| Formula | System | Method | Remark | Result |
|---|---|---|---|---|
| HCOOH* + O* → HCOO* + OH* on Mo(110) predosed to 10.7 O per nm² | 1.12 nm² cell | RPBE//rev-vdW-DF2 | not checked against measurements; the layer rearranges into a lower form than its reference; the layer has a lower arrangement that the search missed | energy of reaction with all species adsorbed separately -0.44 eV |
| pristine Ru(0001) surface | etch step CCl4(g) → CCl3 (on 2 Ru) + Cl (on 3 Ru), where the CCl3 is held only through its Cl, with no bond from its C to the surface (CCl4 breaking its C-Cl bond), 1.01 nm² cell | rev-vdW-DF2//r2SCAN+rVV10 | not checked against measurements; a far lower form of the product probably exists | reaction energy referenced to the separated reactants -2.16 eV |
| amorphous SiO2 surface with an OH density of 4.1 nm⁻² | reaction O-[C4H12NSi]* + Ti(NMe2)4 → O-Ti(NMe2)3* + [C4H12NSi]NMe2 (Ti(NMe2)4 = tetrakis(dimethylamido)titanium) at a full inhibitor layer of bis(dimethylamino)dimethylsilane (bound by SiMe2(NMe2)2 + H* → SiC4H12N* + C2H7N; 2.1 per nm²), 1.45 nm² cell | optB88-vdW//r2SCAN+rVV10 | not checked against measurements; one patch of a glass that a learned potential made; the slab has a lower form | ΔE_rxn (separated reactants → adsorbed products) 0.30 eV; reaction energy from the separated reactants to the separated products -0.26 eV |
| the reaction MoO(OH)* → MoO* + OH* on Mo/N-terminated β-Mo2N(001) | - | RPBE//rev-vdW-DF2 | this method puts whole depositions too far uphill | energy of reaction with all species adsorbed separately 1.39 eV |
| bare Cu(111) | reaction [CH3S]* + Ru(EtCp)2 → EtCp* + [CH3S]Ru(EtCp) (Ru(EtCp)2 = bis(ethylcyclopentadienyl)ruthenium) at a full inhibitor layer of methanethiol (bound by MeSH → CH3S* + ½ H2; 6.1 per nm²), less one molecule per cell,, 1.48 nm² cell | r2SCAN+rVV10 | not checked against measurements | reaction energy from the separated reactants to the separated products 2.70 eV |
| beta-Si3N4 (0001) with 6.0 OH and 6.0 NH groups per nm² | reaction O-H* + HfCl4 → O-HfCl3* + HCl at a full inhibitor layer of bis(dimethylamino)dimethylsilane (bound by SiMe2(NMe2)2 + H* → SiC4H12N* + C2H7N; 2.0 per nm²), less one molecule per cell,, 1.50 nm² cell | ωB97M-V//r2SCAN+rVV10 | not checked against measurements; the slab has a lower form | reaction energy from the separated reactants to the separated products -0.32 eV |
| loss of one H atom from adsorbed SiH2F to the Rh(211) surface, leaving SiHF* and H* | - | r2SCAN+rVV10//rev-vdW-DF2 | not checked against measurements; a bond is so stretched that an adsorbate may be little more than its pieces; the slab's lower magnetic state isn't used | energy of reaction with all species adsorbed separately -0.98 eV |
| surface dissociation step AlClI* + * → AlCl* + I* on Al/Sc-terminated Al3Sc(111) | - | r2SCAN+rVV10//rev-vdW-DF2 | this method puts whole depositions too far uphill | energy of reaction with all species adsorbed separately -0.32 eV |
| CH2(ads) → CH(ads) + H(ads) on Al-terminated γ-TiAl(110) | - | rev-vdW-DF2 | not checked against measurements | energy of reaction with all species adsorbed separately -0.37 eV |
| Si(111) with a single hydrogen atom chemisorbed on each first-layer silicon atom | etch step (*Si)SiH3 + H(g) → *Si• + SiH4(g) (H• breaking the last Si-Si back bond), 1.15 nm² cell | HSE06-D3(BJ)//r2SCAN+rVV10 with a ωB97M-V cluster correction | not checked against measurements | reaction energy from separated reactants to separated products -0.92 eV; relative energy of the adsorbed product state (separated reactants = 0) -1.16 eV; desorption energy of the gas-phase product 0.24 eV |
| loss of one H atom from adsorbed CH3C(CH)CH3 to the W(110) surface, leaving CH3C(C)CH3* and H* | - | rev-vdW-DF2 | not checked against measurements | energy of reaction with all species adsorbed separately -0.51 eV |
| reaction SiF3* → SiF2* + F* on Ru/Si-terminated CsCl-type RuSi(110) | - | optB88-vdW//rev-vdW-DF2 | not checked against measurements | energy of reaction with all species adsorbed separately 0.55 eV |
| reaction Mo((CH3)3CN)(N(CH3)2)2* → Mo((CH3)3CN)(N(CH3)2)* + N(CH3)2* on Si-terminated hexagonal MoSi2(10-11) | - | rev-vdW-DF2 | this method puts whole depositions too far uphill | energy of reaction with all species adsorbed separately -0.69 eV |
| amorphous HfO2 surface with an OH density of 6.7 nm⁻² | reaction [C6H13S]* + Hf(NMe2)4 → NMe2* + [C6H13S]Hf(NMe2)3 (Hf(NMe2)4 = tetrakis(dimethylamido)hafnium) at a full inhibitor layer of hexanethiol (bound by HexSH + OH* → C6H13S* + H2O; 4.2 per nm²), 1.19 nm² cell | rev-vdW-DF2//r2SCAN+rVV10 | not checked against measurements; in the adsorbed product the ligand only bridges to the surface; one patch of a glass that a learned potential made | ΔE_rxn (separated reactants → adsorbed products) 1.55 eV |
| bare TiN(100) | reaction Ru(EtCp)2 → C14H17Ru* + H* (by C-H scission, with the H going to the surface's N; Ru(EtCp)2 = bis(ethylcyclopentadienyl)ruthenium), 1.16 nm² cell | optB88-vdW//r2SCAN+rVV10 | not checked against measurements | ΔE_rxn (separated reactants → adsorbed products) -0.28 eV |
| amorphous InGaZnO4 surface with an OH density of 6.9 nm⁻² | reaction [C4H9S]* + Hf(NMe2)4 → NMe2* + [C4H9S]Hf(NMe2)3 (Hf(NMe2)4 = tetrakis(dimethylamido)hafnium) at a full inhibitor layer of butanethiol (bound by BuSH + OH* → C4H9S* + H2O; 5.2 per nm²), 1.16 nm² cell | rev-vdW-DF2//r2SCAN+rVV10 | not checked against measurements; one patch of a glass that a learned potential made; the slab has a lower form | ΔE_rxn (separated reactants → adsorbed products) 0.34 eV |
| CHNH2* → NH2* + CH* on Ni(111) | - | optB88-vdW//rev-vdW-DF2 | not checked against measurements | energy of reaction with all species adsorbed separately -0.47 eV |